Simulation summary

r2SCAN+rVV10 run on Y4MgS2 [Cmcm] finished: shear modulus = 35.3 GPa, modulus of elasticity in tension = 89.9 GPa, Poisson ratio (ν) = 0.27, calculated density = 4.16 g/cm^3, K = 66.4 GPa, elastic anisotropy index Aᵁ = 0.95